With RPBE, we obtain for Zn solute at the Σ9(114)[1-10] STGB in fcc Rh (1 solute atom per 1.23 nm²) (remark: the same calculation in r2SCAN missed its lab check) a segregation energy at the most stable site, relative to a substitutional site in bulk Rh (negative = favorable segregation) of -0.29 eV. Calculations on Sn segregant at the coincidence interface between Rh(111) and β-Si$_3$N$_4$(0001) (solute occupying an Rh site 0.8 Å from the interface plane, one per 1.56 nm², surface cells matched 25:3, rotated by 30°, Si$_3$N$_4$ strained 2% and 2%) with DFT (r2SCAN) (remark: not checked against measurements; an idealized interface, with no sites tried inside the Si3N4) yield a segregation energy from substitutional solution in bulk rhodium (negative when the solute is bound) of -0.23 eV.